DFT results

RuCp2 adsorbed on amorphous HfO2 with 6.7 OH per nm², associative (non-dissociative) adsorption at 0.84 nm⁻²
functional: r2SCAN+rVV10
remark: one small patch, and a learned potential made the glass
shortest non-bonded adsorbate H to surface Hf distance: 3.05 Å
largest Δd(Ru-C) on adsorption: 0.018 Å